Cu1 Mn1 Zr2 in P4/mmm, tetragonal, (1 1 0)-oriented surface, t_film = 4.5 Å by r2SCAN (remark: doubtful) -> net magnetization 0.26 μB/atom
Al1 In1 Mg6 in P4/mmm, tetragonal, neutral indium vacancy defect (VIn), supercell size: 32 atoms by LDA -> N(E) within ~0.4 eV of EF 0.402 states/eV per atom
BeAg2SiSe4 in I-4 by SevenNet-l3i5 (machine-learned potential) -> formation energy -0.41 eV/atom
MoCr8 in I4/mmm, (101) surface, 10.8 Å film by r2SCAN -> workfunction 4.05 eV
Co1 Mn5 in Cmmm, orthorhombic, (1 0 0)-oriented surface, t_film = 5.2 Å by PBEsol+DMFT -> long-time d-shell moment in the paramagnet (maximum over sites) 3.175 μ_B, highest instantaneous on-site magnetic moment of the d electrons 3.430 μ_B
Co4 Ni1 Pt5 in P4/mmm, tetragonal by EAM (force field) -> lowest zone-center optical phonon frequency (negative if imaginary) 42.43 cm⁻¹
orthorhombic iron tetraboride, nickel dopant on an iron site (NiFe), 1 of 8 replaced by rev-vdW-DF2 (remark: doubtful: it includes the strain energy of another functional's geometry) -> substitutional energy 1.52 eV
Al1 Cr1 In2 O6 in R3, rhombohedral by r2SCAN -> highest spin moment of any atom 2.567 μ_B
Pt5 Ta4 Zn1 in P4/mmm, tetragonal, (1 0 1)-oriented surface, t_film = 11.1 Å by HSE06 -> workfunction 4.36 eV
Ag4 Si1 Te6 Ti1 in Cm, monoclinic by SevenNet-0 (machine-learned potential) -> formation energy -0.19 eV/atom
Pd8 Pt2 Rh1 in C2/m, monoclinic, (1 1 0)-oriented surface, t_film = 11.2 Å by PBEsol -> workfunction 5.13 eV
C1 Hf1 N3 Zr3 in P4mm, tetragonal, tungsten dopant on a zirconium site (WZr) (next to 6 N), 1 of 12 replaced by HSE06 -> N(E) within ~0.4 eV of EF 0.243 states/eV per atom
Cs2 Se3 Zr1 in Cmcm, orthorhombic, neutral selenium vacancy defect (VSe) (6-fold site), 24 atoms per supercell, pure elements as reference by r2SCAN+D3(BJ)-ATM -> E_form 4.03 eV
Al1 Cl6 Fr2 K1 in Fm3̄m, cubic, (1 1 0)-oriented surface, t_film = 7.5 Å by GAM -> EA 2.14 eV
Ag1 Cs3 F4 in Immm, orthorhombic, (1 0 0)-oriented surface, t_film = 6.0 Å by HSE06 -> EA 1.42 eV
Ta2IrB2 in P4/mbm, neutral Ir-on-Ta antisite, 30-atom cell, from the pure elements by r2SCAN -> E_form 1.53 eV
Cd2 Se3 Zn1 in Imm2, orthorhombic, gallium dopant on a cadmium site (GaCd), 1 of 10 replaced by r2SCAN -> cell length a 4.201 Å, b-axis lattice constant 12.68 Å, c-axis length 5.995 Å, ⟨d⟩ from the doped site to its 4 NNs 2.520 Å, relative variation of the volume per atom -0.092 %
NbW3S5Se3 in P3m1, neutral Nb-on-W antisite (site 3 of 3), 36-atom cell, from the pure elements by GAM (remark: doubtful: it includes the strain energy of another functional's geometry) -> E_form -0.77 eV
Sc2Cu2Sn in P4/mbm, (101) surface, 7.8 Å film by HSE06 -> workfunction 3.12 eV
Al8 Ir2 V1 in Immm, orthorhombic, (0 0 1)-oriented surface, t_film = 5.5 Å by LDA -> N(E) within ~0.2 eV of EF 0.657 states/eV per atom
Al1 Au2 Pd3 in Cmmm, orthorhombic by PBEsol -> calculated Eg 0.00 eV
Hf1 Po1 in P6₃/mmc, hexagonal, (112̄0)-oriented surface, t_film = 9.3 Å by r2SCAN -> workfunction 3.65 eV
Bi2 Ga1 Sb1 Te6 in Pm, monoclinic, isolated sheet, N = 2 layers by HSEsol (remark: doubtful: this k-mesh is coarse for a metal) -> ionization potential 5.26 eV
Br4 Cl2 Cs2 Po1 in I4/mmm, tetragonal, (1 0 1)-oriented surface, t_film = 12.5 Å by HISS+SOC -> calculated Eg 2.86 eV